Q: What does DFT-PBEsol give for Ti8LiPtCu2 (space group No. 12) (remark: doubtful: it relaxed to a cell whose proportions differ from the given one's by over 8%)?
A: The volume is 15.2 Å³/atom.